First-principles data

tetragonal Sr2ScNbO6 (#124) by vdW-DF2 (remark: doubtful: it includes the strain energy of another functional's geometry) → energy relative to the I4/m order 19.59 meV/atom